First-principles data

DFT (r2SCAN) run on Mg3ZnGa2 (Ibam) finished: average net Bader charge per Mg atom = 1.50 e, average net Bader charge per Zn atom = -0.41 e, average net Bader charge per Ga atom = -2.04 e
r2SCAN+rVV10 run on Ca10Bi4O3 (I4/mmm) finished: average net Bader charge per Ca atom = 1.34 e, average net Bader charge per Bi atom = -2.19 e, average net Bader charge per O atom = -1.56 e